Ba3YSb3 (C2/c) was studied in r2SCAN+SOC, where its r2SCAN gap with the coupling equals 0.51 eV.
Within r2SCAN+SOC, NaHg2GaF8 (P2/m) is found to have a r2SCAN gap with the coupling of 2.40 eV.
Within r2SCAN+SOC, Ag3TeS3Br (R3m) is found to have a r2SCAN gap with the coupling of 1.43 eV.
Within r2SCAN+SOC, AsS2 (P21) is found to have a r2SCAN gap with the coupling of 1.45 eV.
Within r2SCAN+SOC, BaSeO4 (I41/a) is found to have a r2SCAN gap with the coupling of 4.71 eV.
Within r2SCAN+SOC, AlSBr (C2/m) is found to have a r2SCAN gap with the coupling of 3.63 eV.
Within r2SCAN+SOC, Na2UTiO6 (R3) is found to have a r2SCAN gap with the coupling of 2.07 eV.
Within r2SCAN+SOC, C8H20Cl2N2O3Pt (P-1) is found to have a r2SCAN gap with the coupling of 2.81 eV.
Sr2MoO5 (C2/m) was studied in r2SCAN+SOC, where its r2SCAN gap with the coupling equals 2.65 eV.
Within r2SCAN+SOC, Rb2KYBr6 (P21/c) is found to have a r2SCAN gap with the coupling of 4.92 eV.
Ca2PBr (R-3m) was studied in r2SCAN+SOC, where its r2SCAN gap with the coupling equals 1.83 eV.
Within r2SCAN+SOC, C3H5CuN4S (P21/c) is found to have a r2SCAN gap with the coupling of 2.58 eV.
LiIO2F2 (Cmcm) was studied in r2SCAN+SOC, where its r2SCAN gap with the coupling equals 4.69 eV.
Within r2SCAN+SOC, RbSbB2O6 (Cc) is found to have a r2SCAN gap with the coupling of 3.74 eV.
C8H6ClF3N2O4 (P-1) was studied in r2SCAN+SOC, where its r2SCAN gap with the coupling equals 3.50 eV.
Within r2SCAN+SOC, Cs3HgBr5 (Pnma) is found to have a r2SCAN gap with the coupling of 2.78 eV.
Within r2SCAN+SOC, K3IrF8 (I4/mmm) is found to have a r2SCAN gap with the coupling of 2.95 eV.
BaV8O21 (P-1) was studied in r2SCAN+SOC, where its r2SCAN gap with the coupling equals 1.39 eV.
Within r2SCAN+SOC, Li8PtO6 (R-3) is found to have a r2SCAN gap with the coupling of 2.64 eV.
Within r2SCAN+SOC, C7H5Cl2NO (Cc) is found to have a r2SCAN gap with the coupling of 3.86 eV.
Within r2SCAN+SOC, Pb3GeBr8 (R-3m) is found to have a r2SCAN gap with the coupling of 2.15 eV.
Within r2SCAN+SOC, NaSrCuS2 (P2/c) is found to have a r2SCAN gap with the coupling of 2.56 eV.
C16H12AgClN2O4S (P-1) was studied in r2SCAN+SOC, where its r2SCAN gap with the coupling equals 2.86 eV.
RbCaScCl6 (P-31c) was studied in r2SCAN+SOC, where its r2SCAN gap with the coupling equals 4.73 eV.